Computed values

compound, space group, functional, result
Ba5Y8Mn4O21, I4/m, r2SCAN+U, pressure derivative of the band gap -29.2 meV/GPa; calculated volumetric deformation potential of the energy gap 3.60 eV; calculated slope of the minimum direct gap vs. ln(V/V_0) 3.62 eV; log-log slope of magnetic moment versus volume 0.05; modulus of hydrostatic compression 123 GPa
TiV4W3, P4/mmm, DFT-r2SCAN, elastic stiffness constant C11 288 GPa; elastic stiffness constant C12 193 GPa; elastic stiffness constant C13 157 GPa; elastic stiffness constant C33 335 GPa; elastic stiffness constant C44 38.9 GPa; elastic stiffness constant C66 86.6 GPa
Sr3BiN, P6_3/mmc, r2SCAN+rVV10, pressure derivative of the band gap 87.2 meV/GPa; calculated volumetric deformation potential of the energy gap -2.99 eV; calculated slope of the minimum direct gap vs. ln(V/V_0) -2.99 eV; modulus of hydrostatic compression 34.4 GPa
Ca8Mg2Ga, C2/m, DFT-r2SCAN, elastic stiffness constant C46 2.4 GPa
C8H5MnO3, P2_1/c, r2SCAN+rVV10, effective mass of electrons 9.30 m₀
SrAgAl2Si, Imm2, DFT-r2SCAN, g(E_F) 0.22 per eV per atom
CsAcO2, R-3m, DFT-r2SCAN, m_h* (ab plane) 0.99 m₀; effective mass of holes in the c direction 1.4 m₀
Hf2S3, R-3, DFT-r2SCAN, bulk elastic modulus 88 GPa
Nd2(C3H2O6)3·6H2O, R32, r2SCAN+rVV10, volume per atom 10.5 Å³ per atom
Mo4O11, Cc, r2SCAN+U, 4d-projected electron count per Mo site in the occupied bands 3.4; occupied Mo 4d band center relative to the valence band maximum -5.69 eV; 2p-projected electron count per O site in the occupied bands 4.7; occupied O 2p band center relative to the valence band maximum -4.45 eV
Rb2PtTeS, Imm2, r2SCAN+rVV10, E_above_hull 42 meV atom⁻¹; cohesion energy 3.65 eV/atom; calculated density 5.80 g/cm3; formation enthalpy with spin-orbit coupling -0.964 eV/atom
LaScAs, P4/nmm, r2SCAN+rVV10, 4s-projected electron count per As site in the occupied bands 1.5; As 4s-band center vs. E_F (occupied states) -11.12 eV; 4p-projected electron count per As site in the occupied bands 3.8; As 4p-band center vs. E_F (occupied states) -3.25 eV
PaPuO6, I4/m, DFT-r2SCAN, energy separation to the next valence band of the same spin 0.35 eV
La2RhAu3Ga4, P-4m2, DFT-r2SCAN, imaginary part of the interband dielectric function at 3 eV 9.2; imaginary part of the interband dielectric function at 5 eV 7.0
La2InSn5, Pbam, DFT-r2SCAN, unscreened Drude ħω_p 5.17 eV; energy of the lowest plasmon mode 13.16 eV; plasmonic quality factor −ε_1/ε_2 at 633 nm 0.78; solar-weighted absorptance of an optically thick sample 25 %; visible transmittance T_vis at a film thickness of 10 nm 20 %; width of the hyperbolic frequency range 0.00 eV
defect chalcopyrite ZnAl2Se4, -, DFT-r2SCAN, elastic stiffness constant C11 66.1 GPa; elastic stiffness constant C12 31.0 GPa; elastic stiffness constant C13 35.2 GPa; elastic stiffness constant C33 70.3 GPa; elastic stiffness constant C44 38.9 GPa; elastic stiffness constant C66 37.4 GPa